DFT results

crystal & symmetry & method & result \\
\hline
BiFeB2O6 & R-3 & r2SCAN+U & formation energy -2.13 eV/atom \\
C8H10N2O3 & Cc & r2SCAN+rVV10 shifted to the HSE06 gap & refractive index at 589 nm (along b) 1.65; refractive index at 589 nm (at 3° from c) 1.68; refractive index at 589 nm (nearly perpendicular to the bc plane) 2.17 \\